[r2SCAN meta-GGA] InGaZnO4 with an amorphous structure, In atom (bonded to 5 O; 3.89 Å from the defect) at interstitial H (charge -1; as a hydroxyl; nearest metals Ga at 2.4 Å, Zn at 2.6 Å, In at 2.8 Å, Ga at 3.1 Å and Zn at 3.3 Å) (remark: not checked against measurements; a learned potential made the glass; metals trap two of the electrons, and in HSE06 such forms are almost never as stable as charge +1; includes a lasting rearrangement of the glass; without the cell's charged background, about 0.2 eV higher per unit of positive charge; with the core hole its sign may differ): initial-state contribution to the In 1s binding energy shift from the average over In atoms in the defect-free film = -0.14 eV, In 1s binding energy shift without final-state effects, relative to the same atom in the absence of the defect = -0.01 eV